First-principles data

bare Cu(111), surface Cu atom (bonded to 9 Cu, and to C of the adsorbate; 0.4 Å above the adsorbate-free surface's top heavy atom) beside intact adsorbed 1,3-dimethylimidazol-2-ylidene, coverage 1.14 per nm²
functional: r2SCAN ΔSCF on r2SCAN+rVV10 geometries
remark: its lab check passed, but had no case like this
Cu 2p3/2 core-level binding energy (CLBE, Fermi-level reference, aligned to one measured peak): 932.80 eV
ΔBE(Cu 2p3/2) vs. the substrate peak: 0.00 eV
initial-state term of ΔE_B(Cu 2p3/2) relative to the substrate line: 0.24 eV
relaxation contribution to the Cu 2p3/2 chemical shift with respect to the substrate peak: -0.24 eV